Calculated properties

When a defect pair of tungsten at the hafnium position and an oxygen interstitial in ordered Hf₀.₅Zr₀.₅O₂ in Pc (polar orthorhombic phase, Hf and Zr in alternate (001) planes, charge 0, at a 3-fold site of O, C1 symmetry, local vibrational mode: the 2nd highest of 2, mostly of atoms other than the defect's O) is calculated with r²SCAN (remark: its lab check passed, but had no case like this; may lie within the host's longitudinal optical band), the harmonic wavenumber ν̃ is 819 cm⁻¹, the harmonic vibrational frequency with ¹⁸O substituted for ¹⁶O at the defect O atom is 814 cm⁻¹ and the harmonic wavenumber after ¹⁶O → ¹⁸O isotope substitution at an O site 2.44 Å from the defect O atom is 800 cm⁻¹.
When reacted W(CO)6 (split into C6O5W (on Al and N) and O (on Al)) on clean (101̄0) surface of AlN (coverage 1.08 per nm²) is calculated with r2SCAN on r2SCAN+rVV10 geometries (remark: other products may be lower), the vacuum level with the adsorbate relative to that of the adsorbate-free surface is 0.43 eV.
When an O atom (bonded to 1 Ga and 2 Zn; 3.85 Å from the defect) at an O vacancy (charge 0; the missing O was bonded to 2 Ga and 1 Zn; nearest metals Ga at 1.4 Å, Zn at 1.9 Å, Ga at 2.0 Å, Ga at 3.3 Å and Ga at 3.4 Å) in amorphous Ga-Zn oxide (Ga:Zn = 1:1) is calculated with r²SCAN (remark: not checked against measurements; a learned potential made the glass; with the core hole its sign may differ), the initial-state O 1s binding energy relative to the average for oxygen in the defect-free film is -0.54 eV and the initial-state O 1s core-level binding energy shift relative to the same atom in the defect-free structure is -0.04 eV.
When Ag at the Ru(0001)/bcc Ta(110) coincidence interface (one solute atom per 0.76 nm², matched at 6:5 surface cells, rotated by 19.5°, Ta strained by 0.2% and -1.8%) is calculated with r²SCAN (remark: not checked against measurements; an idealized interface, with no sites tried inside the Ta; the conductor would break within itself first), the FS segregation energy on the Ta side of the fracture (reference: substitutional solute in bulk Ru, negative = bound) is -2.38 eV.
We ran ωB97X-D3(BJ) on the product complex of the vapor-phase ligand redistribution BHBr₂ + AlH₃ → BH₂Br + AlH₂Br (singlet) and found that its Br-Al MBO (additional reactant–reactant bond) is 0.79 and its sum of Hirshfeld atomic charges Σq over the fragment from reactant 1 is -0.18 e.
When an O atom (neighbours In at 2.08 Å (which has 5 O), In at 2.21 Å (5 O), Zn at 2.22 Å (6 O), In at 2.40 Å (5 O)) in amorphous indium gallium zinc oxide with an atomic ratio of In:Ga:Zn = 5:1:6 (defect-free, quenched sample 7, 1 eV broadening, energy scale calibrated to ZnO's measured peak) is calculated with r2SCAN with half a core hole (remark: not checked against measurements; a learned potential made the glass), the cross section at the 1st of 3 maxima in the O K-edge NEXAFS spectrum is 1.28 Mb, the O K-edge absorption cross section at the 2nd of 3 peaks is 0.77 Mb and the oxygen K-edge X-ray absorption cross section at peak 3 of 3 is 0.99 Mb.
We ran r2SCAN+rVV10 on a Zr atom (bonded to 4 Cl, and to 2 N of the surface) of intact adsorbed ZrCl4 on amorphous Si₂N₂O (NH₂: 1.7 nm⁻², OH: 3.4 nm⁻², NH: 3.4 nm⁻²) (coverage 0.85 per nm²) (remark: one small patch, and a learned potential made the glass; the surface is metastable, as it has a lower form) and found that its minimum bond distance r_min(Zr–Cl) is 2.35 Å, its max. Zr-Cl bond distance is 2.45 Å, its shortest adsorbate–surface Zr–N distance is 2.42 Å, its longest Zr–N(surf) bond length is 2.50 Å and its Δz above the uppermost heavy atom of the adsorbate-free surface is 1.4 Å.
When an ordered monolayer of the carboxylic acid C19H38O2 (R-COOH → RCOO* + ½ H2, R = octadecyl) on bare Co(0001) substrate (4.76 molecules per nm², 1 per cell) is calculated with optB88-vdW on rev-vdW-DF2 geometries (remark: not checked against measurements; noisy by about 0.05 eV), the work function of the unfunctionalized surface is 5.25 eV.
We ran PBE0-D3(BJ)//ωB97X-D3(BJ) on the gas-phase dissociative electron attachment e⁻ + Sc(iPr)Cl2 → ScCl2⁻ + iPr (remark: not checked against measurements) and found that its 0 K thermochemical limit for the reaction is 1.20 eV.
We ran rev-vdW-DF2 on the band of the O-H stretch of OH bonded to Hf (the higher in wavenumber of 2 such; one mode per cell) at the reacting site after the step O-H* + O-Hf(OH)3* → (O)2Hf(OH)2* + H2O (earlier: HfCl4 binds at O-H and loses Cl as HCl, then H2O replaces the grafted group's Cl with OH, releasing HCl (three times)) on a-SiO₂ (4.1 OH/nm²) (1.5 nm² cell) (remark: not checked against measurements; one small patch, and a learned potential made the glass; the product may have lower forms) and found that its IR band intensity per simulation cell (electric field along the surface normal) is 180 km/mol.
We ran r2SCAN+rVV10 on Pca2₁ ZrO₂ with 6.25% Sn on the cation sites (clamped to the polar phase's (111) plane at +2% biaxial strain, in its own lowest orientation, one quasi-random Zr30Sn2O64 cell) and found that its ECN(Sn) is 5.9, its mean interatomic distance from Sn to its bonded neighbors is 2.090 Å, its ECN(Zr) is 6.5, its mean interatomic distance from Zr to its bonded neighbors is 2.149 Å, its ECN(O) is 3.3 and its mean interatomic distance from O to its bonded neighbors is 2.146 Å.
We ran r2SCAN-D4/SMD//B3LYP-D4 on the aqueous cleavage of the Si-Si bond of Si(SiH3)F2-SiH3 (a cluster model of silicon) by HF2⁻ (4 further explicit waters, etchant at 1 mol/L, associative path) (remark: this method missed its lab check) and found that its ΔG‡ at 25 °C (maximum rise in G from the reactants or any prior minimum) is 45.0 kJ mol⁻¹ and its per-bond log10 TST rate (rate in s⁻¹) for 1 M etchant at T = 25 °C is 4.9.
When Ba on Al's site in Ga7AlAs8 in F-43m (an ordered alloy) is calculated with r²SCAN, the number of singly occupied orbitals in the +1 charge state is 0.0, the number of singly occupied orbitals in the 0 charge state is 1 and the number of singly occupied orbitals in the -1 charge state is 0.0.
We ran r²SCAN on Ti dissolved in tetragonal IrO₂ in P4₂/mnm (rich limits set by the pure elements or spontaneous vacancies, ignoring other compounds) (remark: this method missed its lab check; this route is in doubt) and found that its equilibrium activation energy Q for diffusion via Ir vacancies in the Ir-rich limit, measured from its lowest-energy site is 8.61 eV and its equilibrium activation energy Q for diffusion via Ir vacancies in the O-rich limit, measured from its lowest-energy site is 5.75 eV.
We ran r2SCAN molecular dynamics on the recoil ejection of AlF from the surface of initially bare Al(100), then modified (added F: 12.6 per nm²) (kick along the outward normal to the group AlF as a whole with ligands that it shared with its neighbours, which has 5 Al-F, 2 Al-Al and 1 F-Al bonds to the surface and whose Al lies 1.16 Å below the highest atom, 1.27 nm² cell at 0 K, one trajectory after a recoil of 13.35 eV) and found that its potential energy change at 7.27 fs is 2.22 eV, its potential energy change at 15.98 fs is 3.10 eV, its potential energy change at 24.77 fs is 3.71 eV, its potential energy change at 36.08 fs is 5.65 eV, its potential energy change at 47.72 fs is 6.64 eV and its potential energy change at 59.19 fs is 5.83 eV.
We ran ωB97M-V/C-PCM//B3LYP-D4 with no outer waters on the complexation equilibrium [Sn(CH₃N₅)(OH)(H₂O)₂]⁺ + CH₂N₅⁻ ⇄ [Sn(CH₂N₅)(CH₃N₅)(OH)] + 2 H₂O in water (ligand, in any protonation state: 5-aminotetrazolate) (remark: the same calculation in ωB97M-V/SMD missed its lab check) and found that its binding constant expressed as log10 K at 25 °C is 6.7.